polar orthorhombic (Pca21) ZrO2 with Lu on 6.25% of the cation sites and compensating vacancies on 1.56% of the O sites ((001) film at +2% biaxial strain, one quasi-random Zr30Lu2O63 cell, lowest unconstrained path found for polarization reversal in 32 formula units) was studied in r2SCAN (remark: not checked against measurements; the path passes a structure below both polar states), where its polarization reversal barrier equals 7.5 meV per formula unit.
Si on C's site near the interface of nitrided SiO2 on the polar faces of 4H-SiC (3.1 Å into the 4H-SiC from interface 2, the C face, (000-1), of 4H-SiC against nitrided SiO2, at a site bonded to 4 Si, Fermi level at the VBM of 4H-SiC, against Si and graphite) was studied in HSE06 (remark: one site in one model; not converged with the cell's size; not checked against measurements), where its formation energy of the defect with charge q = +1 equals 2.92 eV.
Within ωB97X-D3(BJ), the transition state of the gas-phase abstraction W((CH3)3CN)2(N(CH3)2)2 + CH3 → W(CH3C(CH2)(CH3)N)((CH3)3CN)(N(CH3)2)2 + CH4 (doublet path) is found to have a r(C–H) for the bond being broken of 1.34 angstrom, a Mayer bond order of the scissile carbon–hydrogen bond of 0.51, a r_C–H (forming bond) of 1.36 angstrom and a C–H Mayer bond order (forming bond) of 0.55.
Within transition-state theory on HSE06-D3(BJ)//r2SCAN+rVV10 with a ωB97M-V cluster correction, the etch step (*C)3Si• + CHF3(g) → (*C)3SiF + CHF2(g) (the dangling bond taking F from CHF3) on H-terminated 4H-SiC(0001) (one H per surface Si atom) (in-plane cell area of 0.98 nm²) (remark: r2SCAN+rVV10 missed its lab check on barriers; on the hexagonally stacked one of this polytype's two terraces; semilocal DFT tends to lower or remove radicals' barriers) is found to have a log₁₀ of the barrier-crossing rate (s⁻¹ per free site) from the gas phase at 25 °C and 1 Torr of -15.9, a log₁₀ of the barrier-crossing rate (s⁻¹ per free site) from the gas phase at 250 °C and 1 Torr of -7.8, a log₁₀ of the barrier-crossing rate (s⁻¹ per free site) from the gas phase at 600 °C and 1 Torr of -3.3 and a log base 10 of the per-second reaction rate constant of the adsorbed species at 25 °C of -7.3.
Within LAK on r2SCAN geometries, an In atom (bonded to 5 O; 3.56 Å from the defect) at an O vacancy holding two H (charge 0; as two H on metals; the missing O was bonded to 1 In and 2 Ga; nearest metals Ga at 2.0 Å, Ga at 2.2 Å, In at 2.7 Å, In at 3.4 Å and In at 3.6 Å) in amorphous In-Ga-Zn oxide (In:Ga:Zn = 3:1:1) (remark: such values missed their lab check, which had only other elements; a learned potential made the glass; the sign means little, as η is near 1) is found to have a quadrupole coupling constant C_Q of ¹¹⁵In of -163 MHz.
The band of the Si-O stretch of O bonded to Hf and Si (mixed with the Hf-O stretch of O bonded to Hf and Si; one mode per cell) at the reacting site before the step Hf-O-H* + InMe3 → Hf-O-InMe2* + CH4 (earlier: HfCl4 binds at O-H and loses Cl as HCl, then H2O replaces the grafted group's Cl with OH, releasing HCl (three times)) on SiO2(101) (α-cristobalite, 4.9 single silanols/nm²) (simulation cell of 1.6 nm²) was studied in r2SCAN+rVV10 (remark: such values missed their lab check in r2SCAN+rVV10), where its ω_harm equals 1051 cm-1 and its ω_harm (D in place of H) equals 1046 cm-1.
Within PBEsol on HSE06 geometries, the (Si_Ga + Fe_Ga) complex in β-gallia (charge +1, spin 5/2, on the Ga site with 4 O at a mean 1.84 Å and the Ga site with 6 O at a mean 2.00 Å, about Cs symmetry, nucleus: Si with 4 O at 1.65 Å, part of the defect, 3.29 Å from the atom with the most spin) (remark: the isotropic part lacks core polarization) is found to have a ²⁹Si a_iso of -1.15 MHz and a b(²⁹Si) (A∥ = a + 2b) of -0.37 MHz.
The reaction Hf* + 4 F* + C2H6(g) → Hf vacancy + HfF3(C2H5)(g) + HF(g) at a top Hf atom (originally bonded to 6 F) on HfF4(-111) slab (cell area 1.78 nm²) was studied in RPBE//r2SCAN+rVV10 (remark: r2SCAN+rVV10 missed its lab check on which materials etch), where its ΔE_rxn per atom removed (overall reaction) equals 3.47 eV.
an extra W atom in organosilicate glass (SiCOH) with CH2 as a quarter of its bridges (average of the lowest-energy sites of the cells) was studied in PBEsol on r2SCAN geometries (remark: not checked against measurements; the glass is a bond-switching model), where its (2+/+) thermodynamic transition level above the valence band edge equals 0.51 eV and its (+/0) thermodynamic transition level above the valence band edge equals 1.78 eV.
gaseous VOCl2 (name: dichlorooxovanadium) was studied in binary-encounter-Bethe (BEB) theory on G0W0 levels//ωB97X-D3(BJ) (remark: not checked against measurements), where its total ionisation cross section σ_ion for 100 eV electrons equals 11.1 Å², its total ionisation cross section σ_ion for 200 eV electrons equals 9.01 Å², its total ionisation cross section σ_ion for 500 eV electrons equals 5.42 Å² and its total ionisation cross section σ_ion for 1000 eV electrons equals 3.32 Å².
HCOO adsorbate on Ru(0001) predosed with 1.3 dmpd per square nanometre (1.59 nm² cell, dmpd: 2,4-dimethylpentadienyl) was studied in rev-vdW-DF2, where its Bader net charge Q_ads equals -0.65 e, its work function change upon adsorption, ΔΦ equals -0.08 eV and its top harmonic vibrational frequency of the adsorbed species equals 2921 cm-1.
O interstitial near the amorphous HfO2/amorphous InGaZn4O7 interface (4.0 Å from interface 2 in a-InGaZn4O7, bonded to 1 O for q = +2 and to 4 Zn for q = -2) was studied in TASK (remark: one site in one model; not converged with the cell's size; the same calculation in HSE06 missed its lab check), where its effective U for charge state +1 equals 0.15 eV and its effective U for charge state 0 equals 0.14 eV.
An O vacancy holding one H (charge 0; as H on metal; the missing O was bonded to 1 In and 2 Ga; nearest metals Ga at 1.7 Å, Ga at 1.9 Å, In at 2.4 Å, Ga at 3.4 Å and Zn at 3.5 Å) in amorphous phase of In-Ga-Zn-O with 1:4:1 cation stoichiometry was studied in r2SCAN (remark: not checked against measurements; a learned potential made the glass; it may ionize in a larger cell; this form is never the stable one in HSE06), where its standard deviation of the full EPR spectrum due to In, Ga and H hyperfine splittings equals 128.2 mT, its rms EPR linewidth ΔB_rms (whole pattern, In, Ga and H hyperfine structure, top-contributing nucleus left out) equals 48.4 mT and its spin participation number divided by the number of atoms in the cell (N ≈ 170) equals 0.025.
Within RPBE ΔSCF on r2SCAN+rVV10 geometries, a surface N atom (bonded to 3 Ta, and to Mo of the adsorbate; 0.1 Å above the adsorbate-free surface's top heavy atom) beside the adsorbed product of the step N-H* + MoO2Cl2 → N-MoO2Cl* + HCl on θ-TaN(0001), with a full layer of NH in the places of the next N (1.12 nm⁻² coverage) (remark: its lab check passed, but had no case like this; an idealized termination; the program warned about the relaxation's electronic state; the slab is probably too thin, so it may be 0.4 eV off; the product may have lower forms) is found to have a BE(N 1s) relative to the Fermi edge with single-line experimental calibration of 396.67 eV and a XPS chemical shift of N 1s from the substrate component of -1.35 eV.
The recoil ejection of H from the surface of germanium (100) (clean p(2×2) asymmetric-dimer starting surface, HCl uptake 3.1 nm⁻²) (H bonded to 1 surface Ge atom and 0.52 Å lower than the highest atom, initial velocity along the outward normal, 1.28 nm² supercell, T = 0 K) was studied in r2SCAN, where its pre-recoil H–Ge bond distance between the kicked species and the surface equals 1.54 angstrom and its q_Bader of the kicked H (before the kick) equals -0.23 e.
Within RPBE//rev-vdW-DF2, CH3CH(CH3)OH* decomposition to CH3C(CH3)OH* + H* over Mo(110) in the presence of coadsorbed ethylcyclopentadienyl (EtCp) at 2.3 nm⁻² (A = 1.75 nm²) (remark: the clean surface's cell may differ in width) is found to have a transition-state destabilization relative to the clean surface, both energies referenced to the gas (positive = less stable) of 1.10 eV.
Within r2SCAN+rVV10, the etch step (*N)2(*NH)SiF + HF(g) + H2O(g) → (*N)(*NH)SiF2 + *NH + H2O(g) (HF breaking the Si-N back bond (to *N), with H2O as the proton's relay) on non-crystalline Si3N4 with areal densities of 4.3 fluorine atoms/nm² and 4.3 NH groups/nm² (cleavage of the 1.80 Å bond of the Si initially coordinated by F at 1.59 Å and N at 1.69, 1.80 and 1.84 Å, cell area 1.16 nm²) (remark: one patch of a glass that a learned potential made; one site of one small amorphous model; the surface is metastable, as it has a lower form) is found to have a lower bound on the magnitude of the TS imaginary frequency of 241 cm-1.
The Tc_Zr defect in m-zirconium oxide (charge -3, spin 1, about C1 symmetry, nucleus: O with 1 Tc at 2.07 Å and 3 Zr at 2.09 to 2.25 Å, 2.07 Å from the atom with the most spin) was studied in HSE06 (remark: this charge is never the stable one; the ground state is unsure), where its ¹⁷O principal hyperfine coupling constant (smallest in magnitude) equals 0.11 MHz, its ¹⁷O A-tensor eigenvalue of intermediate magnitude equals -6.53 MHz, its principal component of A(¹⁷O) with the largest absolute value equals -8.22 MHz and its core-polarisation term of the isotropic ¹⁷O HFCC equals 2.88 MHz.
the ligand exchange Ta(N(CH3)2)5 + SiH2Cl2 → Ta(N(CH3)2)4Cl + SiH2ClN(CH3)2 in the gas phase was studied in transition-state theory with Eckart tunneling on ωB97M-V//ωB97X-D3(BJ) (remark: not checked against measurements; overstated, as the saddle lies below the reactants), where its base-10 logarithm of the high-pressure-limit probability of reaction per collision at 100 °C equals -8.1, its base-10 logarithm of the high-pressure-limit probability of reaction per collision at 200 °C equals -7.9, its base-10 logarithm of the high-pressure-limit probability of reaction per collision at 300 °C equals -7.8 and its base-10 logarithm of the high-pressure-limit probability of reaction per collision at 400 °C equals -7.7.
the reaction Rh(acac)(cod)* → Rh(cyclo[CCH2CH2CHCHCH2CH2CH])(acac)* + H* on Rh(211) precovered with 5.6 Al per nm² (1.78 nm² cell, acac: acetylacetonate, cod: 1,5-cyclooctadiene) was studied in r2SCAN+rVV10//rev-vdW-DF2 (remark: the same calculation in rev-vdW-DF2 missed its lab check on clean surfaces' barriers; the clean surface was searched harder than the layer; the slab's lower magnetic state isn't used), where its transition-state destabilization relative to the clean surface, both energies referenced to the gas (positive = less stable) equals 0.90 eV.
a single Mn atom adsorbed at a close-packed step of Pt(100) was studied in r2SCAN+rVV10 (remark: this method missed its lab check on metal adatoms; the program warned about an electronic state), where its energy change on adsorbing a free atom at the step's foot (negative if bound) equals -5.201 eV.
the (10-10) surface of wurtzite (P63mc) GaN (with water at a chemical potential of -1.5 eV from a free molecule's energy at 0 K, lowest termination found) was studied in r2SCAN+rVV10 (remark: this method missed its lab check), where its specific surface energy equals 1.03 J/m².
Within HISS, the nitrogen vacancy with an added oxygen atom near the interface of Al2O3 deposited on GaN(0001) (6.2 Å into the GaN from its (000-1) nitrogen-face interface with Al2O3 (interface 2)) (remark: one site in one model; shallow levels aren't counted) is found to have a stable charge from the valence band maximum to the conduction band minimum of GaN of 1 e.
Within r2SCAN, a free-standing 1.06 nm diameter [001] nanowire of TiSi (space group Pnma) (30 atoms per repeat, as Ti15Si15) (remark: this method missed its lab check on elements' work functions; magnetic here, unlike the bulk, perhaps spuriously) is found to have an electron work function of 4.19 eV.
Within r2SCAN on r2SCAN+rVV10 geometries, one Kr atom in amorphous ZrSiO4 (at one cell's bottleneck, centred 1.65 Å from the nearest atom of the undisturbed glass, closest contact Kr to O 2.58 Å) (remark: not checked against measurements; a learned potential made the glass; bonds of the glass change; what the saddle joins is unconfirmed) is found to have an Ea for permeation (highest transition state on the easiest route through the glass vs. the free gas) of 4.04 eV and a diffusion activation energy ED (maximum along the most favourable pathway through the glass, measured from the most stable site) of 3.73 eV.
Within HSE06 on r2SCAN+rVV10 geometries, wurtzite-structure GaN containing 4.17 at.% lithium and 4.17 at.% phosphorus relative to total cations (fully relaxed, one Ga44Li2P2N48 SQS, uniform switching through the layered hexagonal (P6_3/mmc) structure) (remark: not checked against measurements) is found to have a polarization reversal barrier of 461.7 meV per formula unit.
Within RPBE on r2SCAN+rVV10 geometries, a shorted MFM capacitor with a Pca21 Hf0.5Zr0.5O2(001) ferroelectric layer and SrVO3(001) electrodes (SrO termination) (8 cation planes thick, ordered alloy, cubic perovskite SrVO3 strained to fit the film, abrupt single-domain model, polarization counted from cubic fluorite) (remark: the same calculation in r2SCAN+rVV10 missed its lab check; the electrode is strained by up to 6.8%; sensitive to spin; includes any change in the interface's bonding) is found to have a change in the interfacial barrier EC − EF on ferroelectric switching (P away from minus toward the electrode) of -0.75 eV.
The W_In defect in indium gallium zinc oxide (space group #160) (ordered configuration, +2 charge state, spin moment 1 μB) was studied in r2SCAN, where its distance of the tungsten atom from its nominal lattice position equals 0.07 angstrom.
the reaction Ni(tmeda)Cl2* + H* → Ni(tmeda)Cl* + HCl* on Ni/Si-terminated NiSi(111) precovered with 2.6 H per nm² (1.54 nm² cell, tmeda: tetramethylethylenediamine) was studied in harmonic transition-state theory on optB88-vdW//rev-vdW-DF2 (remark: the same calculation in rev-vdW-DF2 missed its lab check on clean surfaces' barriers; an adsorbed state may be short-lived; the layer rearranges into a higher form than its reference, and a lower one may exist; may be too fast, as any rise to the separated fragments isn't counted), where its log10 of the forward rate constant in site⁻¹ s⁻¹ at 200 °C and unit coverages equals 0.4, its log10 of the forward rate constant in site⁻¹ s⁻¹ at 300 °C and unit coverages equals 2.6 and its log10 of the forward rate constant in site⁻¹ s⁻¹ at 400 °C and unit coverages equals 4.2.
A Ga atom (bonded to 4 O; 3.62 Å from the defect) at an O vacancy holding one H (charge -1; as H on metal; the missing O was bonded to 1 In, 1 Ga and 1 Zn; nearest metals Ga at 1.8 Å, Zn at 1.9 Å, Zn at 2.5 Å, In at 2.7 Å and Ga at 3.6 Å) in amorphous phase of In-Ga-Zn-O with 2:1:2 cation stoichiometry was studied in r2SCAN (remark: not checked against measurements; a learned potential made the glass; it may ionize in a larger cell; metals trap two of the electrons, and in HSE06 such forms are almost never as stable as charge +1; without the cell's charged background, about 0.2 eV higher per unit of positive charge; with the core hole its sign may differ), where its initial-state contribution to the Ga 1s binding energy shift from the average over Ga atoms in the defect-free film equals 0.08 eV and its Ga 1s binding energy shift in the initial-state approximation, relative to the same atom without the defect equals -0.01 eV.
Within LAK on r2SCAN geometries, an O atom (bonded to 1 In and 2 Ga at 1.85 to 2.35 Å) in amorphous In-Ga-Zn oxide (In:Ga:Zn = 1:2:1) (defect-free, quenched sample 5) (remark: such values missed their lab check; a learned potential made the glass) is found to have a ¹⁷O C_Q of 5.53 MHz.
Within PBEsol on HSE06 geometries, Si on Al's site next to Zn on Al's site in α-Al2O3 (space group R-3c) (charge -1, spin 1/2, about C1 symmetry, nucleus: O with 1 Si at 1.74 Å and 3 Al at 1.89 to 2.08 Å, 1.74 Å from the atom with the most spin) (remark: this charge is never the stable one) is found to have a Fermi contact hyperfine coupling a_iso of ¹⁷O of -115 MHz, a ¹⁷O anisotropic hfi parameter (A∥ − a)/2 of -7.17 MHz and a spin-up minus spin-down electron count in the atom's Voronoi cell of 0.054 electrons.